First-principles data

- PbGa₂O₄ [Ama2]: DFT (PBEsol) (remark: doubtful) hole effective mass (harmonic mean over directions) 2.337 m0
- ScNiP [F4̄3m]: DFT (r2SCAN) Hill shear modulus 76.46 GPa, Young's modulus (Voigt–Reuss–Hill average) 191.6 GPa, elastic tensor component C11 229.1 GPa, elastic tensor component C12 79.36 GPa, elastic tensor component C44 77.54 GPa
- ZrS₂ [P4₂/nmc]: DFT (PBE) minimum optical phonon frequency ω_min at the Γ point (imaginary modes negative) -63.78 cm-1
- CaMn₂Sb₂ [P3̄m1], P = 6 GPa: DFT-LDA computed energy band gap 0.00 eV
- RbN₂ [I4/mmm], ε_biax = -1.5% in the (100) plane: DFT-LDA minimum optical phonon frequency ω_min at the Γ point (imaginary modes negative) 188.8 cm-1
- BaHfFe2Si2 [P4mm], +1.6% biaxial strain in the (100) plane, other dimensions held: DFT (PBE) average nearest-neighbor distance ⟨d_NN⟩ 2.542 angstrom, shortest Fe nearest-neighbour distance 2.314 angstrom, first-shell Fe bond distance (max.) 2.823 angstrom
- VGe₃ [Pm3̄n]: r2SCAN+rVV10 computed energy band gap 0.00 eV
- Mg₂Al₅ [I4/mmm], ε_[110] = -2.4%, uniaxial: WC electronic density of states near the Fermi level (within about 0.2 eV) 0.391 states/eV per atom
- ordered Ta₀.₄Nb₀.₆N [R3̄m]: DFT (PBE) volume per atom 10.8 Å³/atom
- MgTiO₃ [R3̄], in the MnTiO₃ lattice: LAK (remark: doubtful) hole effective mass (harmonic mean over directions) 2.428 m0
- Ti3Ru8Al [R3m]: DFT (r2SCAN) computed energy band gap 0.00 eV
- MgAu₂PbSn₂ [R3m]: DFT-LDA electronic density of states near the Fermi level (within about 0.2 eV) 0.409 states/eV per atom
- In6ClBr5 [C2/m]: DFT (PBEsol) computed energy band gap 0.64 eV
- CdHfBi₂ [R3̄m]: DFT (PBE) minimum optical phonon frequency ω_min at the Γ point (imaginary modes negative) 14.00 cm-1
- ordered In₀.₇₅Al₀.₂₅N [Pm], ε_biax = +0.75% in the (100) plane: optB88-vdW electron band mass 0.07 m0
- B3 BeS, under uniaxial strain of +1.5% in the [001] direction, other dimensions fixed: GW (G₀W₀@PBE) computed minimum direct band gap 7.079 eV
- SbBNAs [R3m]: PBE+D3(BJ) formation enthalpy 0.14 eV atom⁻¹
- Sr₂ZrRuO₆ [I4/m]: TPSS electronic density of states near the Fermi level (within about 0.2 eV) 0.274 states/eV per atom, spin polarisation of the electronic states near the Fermi level -99.90 %, largest local magnetic moment (spin contribution) 1.415 μB
- TaWMo₂Se₈ [Pmm2]: GFN1-xTB (tight binding) (remark: without LO-TO splitting) ω_max(Γ) 298 cm-1
- Zr3N2O3 [Cmc21], +1.5% biaxial strain in the (001) plane: DFT (PBEsol) strain energy 7.044 meV atom⁻¹, average in-plane stress (σ_xx + σ_yy)/2 (tensile > 0) 5.317 GPa
- HfSn3S3Se5 [Pm], -2.25% biaxial strain in the (001) plane, other dimensions held: PBE+D3(BJ) average nearest-neighbor distance ⟨d_NN⟩ 2.602 angstrom, shortest Se nearest-neighbour distance 2.664 angstrom, first-shell Se bond distance (max.) 2.730 angstrom
- high quartz (SiO₂), ε_biax = +2% in the (112̄0) plane, all other strains zero: r2SCAN+D4 (remark: doubtful) hole effective mass (harmonic mean over directions) 2.779 m0
- In₂GeO₂ [C2/c]: DFT (PBE) volume per atom 20.7 Å³/atom
- LaPt₄In [F4̄3m], ε_biax = +1% in the (001) plane: MACE-MPA-0 (machine-learned potential) strain energy 1.872 meV atom⁻¹, average in-plane stress (σ_xx + σ_yy)/2 (tensile > 0) 1.510 GPa